CoAu3Cu2Sn6 in P-3m1 by PET-OMat-S (machine-learned potential) (remark: without LO-TO splitting) => top zone-centre optical mode 245 cm-1